DFT results

## hexagonal CoNi$_{7}$ (space group P$\bar{6}$m2, no. 187)
r2SCAN results
DOS within ~0.4 eV of E$_{F}$: 1.341 states/eV per atom
degree of spin polarisation around E$_{F}$: -78.90 %
maximum spin magnetic moment on a single atom: 2.054 μ_B

## cubic lithium iodide, (110)-oriented surface, film 8.4 angstroms in thickness
PBEsol results
ionization potential (IP): 5.84 eV
expt.: LiI (Fm-3m): ionisation energy 7.3 eV (photoemission threshold)

## Sr2Zn4AlSn3 (space group C222), In substituting for Zn (site 2 of 3), 1 in 12
HSE06 results
DOS within ~0.4 eV of E$_{F}$: 0.195 states/eV per atom

## K2SrZn2SeS3 (space group Cm)
HSE06 results
enthalpy of mixing ΔH$_{mix}$ from the C2/m end members K$_{2}$SrZn$_{2}$S$_{4}$ and K$_{2}$SrZn$_{2}$Se$_{4}$: -2.716 meV per atom